Computed values

1. bare (0001) surface of α-Al2O3, surface Al atom (bonded to 3 O, and to C of the adsorbate; 0.6 Å above the adsorbate-free surface's top heavy atom) beside reacted AlHMe2 (split into CH3Al (on O), H (on Al) and CH3 (on Al)), coverage 0.73 per nm²: PBEsol ΔSCF on r2SCAN+rVV10 geometries (remark: its lab check passed, but had no case like this; other products may be lower) Al 2p3/2 chemical shift referenced to the substrate's own Al 2p3/2 line -0.97 eV